Calculated properties

OH-terminated α-cristobalite SiO2(101), 4.9 single SiOH/nm², reaction O-Hf(NEt2)3* + H2O + H2O → O-Hf(NEt2)2(OH)* + HNEt2 + H2O (co-reactant's ligand exchange; following O-H* + Hf(NEt2)4 → O-Hf(NEt2)3* + HNEt2; the grafted Hf is bonded to one O and one OH of the surface), 1.63 nm² cell
functional: transition-state theory on rev-vdW-DF2//r²SCAN+rVV10
remark: r2SCAN+rVV10 missed its lab check on barriers; a barrierless path may exist; a higher saddle may lie on the way; a lower path may exist
log10 k_ads→TS (k in s⁻¹) at 100 °C: 6.6
log10 k_ads→TS (k in s⁻¹) at 200 °C: 7.6
log10 k_ads→TS (k in s⁻¹) at 300 °C: 8.3
log10 k_ads→TS (k in s⁻¹) at 400 °C: 8.8